Calculated properties

At the hybrid DFT (HSE06) level, the (110) surface of Zn4OS3 (P-43m) (ending in Zn2OS over Zn, from the bulk band edges) shows an ionization potential of 6.27 eV. According to DFT (r2SCAN), a (0 1 0)-oriented orthorhombic barium niobium tungsten nitride Ba₂NbWN₅ surface (Cmc2₁) (outermost layer half a layer of N, subsurface N and W, from the bulk band edges) has an ionization potential of 5.42 eV.